We ran r2SCAN+rVV10 on MoF6 adsorbed on amorphous Si3N4 with 4.3 NH2 and 4.3 NH per nm² (1.16 nm² cell) (remark: one patch of a glass that a learned potential made; the slab has a lower form) and found that its change in the cell's dipole moment on adsorption (positive if its positive end points outward) is -0.67 e Å, its zero-point energy correction to the adsorption energy is 0.10 eV and its harmonic entropy change of adsorption, ΔS_ads(250 °C, 1 bar) is -183 J/(mol K).
When gaseous TiCl2I (name: dichloroiodotitanium) is calculated with ωB97X-D3(BJ), the ZPE correction is 0.092 eV.